Calculated properties

When NiZr2As(10-1) in P21/m (spin-paired calculation) is calculated with r²SCAN, the work function is 3.06 eV.
We ran r2SCANh on Bi16Zr7SiO40 in Cm and found that its net magnetization is 0.00 μB per atom.